Computed values

Compound & Space group & Functional & Remark & Highest phonon wavenumber at q = 0 (without LO–TO splitting) [cm⁻¹] \\
\hline
L12 TiPd3 & Pm-3m & LDA & without LO-TO splitting & 227 \\